First-principles data

With DFT-LDA, we obtain for LiTiC2O6 (R32) a net magnetic moment of 0.10 μB/atom. Calculations on rock salt VO (Fm-3m, No. 225) with PET-OMAD-S (machine-learned potential) (remark: without LO-TO splitting) yield a highest zone-center phonon frequency of 250 cm-1. With GW (G0W0@PBEsol), we obtain for HfNbNO3 (P21, No. 4) a calculated smallest direct gap of 3.776 eV. Calculations on AlB7N8 (Fmm2, No. 42) (at 2 GPa) with r²SCAN+D3(BJ) yield a longest distance from Al to its first shell of neighbours of 1.648 Å and a change in volume of -4.560 %.